First-principles data

Pnna SnWO4(100) on I-42m Zr3GeO8(101) | r²SCAN+rVV10 with HSE06 band edges | VBO (SnWO4 relative to Zr3GeO8) 2.11 eV | CBO (SnWO4 relative to Zr3GeO8) -1.83 eV
Im-3m Ta(110) on P63mc CuI(10-10) | r²SCAN+rVV10 (remark: this method failed a lab check: work of separation) | work of separation W_sep 2.33 J/m2
vertical ZrSe3/phosphorene heterostructure of monolayers | HSE06 with r²SCAN's spin-orbit shift | computed band gap Eg of phosphorene 1.55 eV | computed band gap Eg of ZrSe3 1.22 eV
Fm-3m NdN(100) on F-43m InP(100) | r²SCAN+rVV10 | shortest nearest-neighbor distance across the interface 1.72 Å | interfacial dipole shift -1.60 eV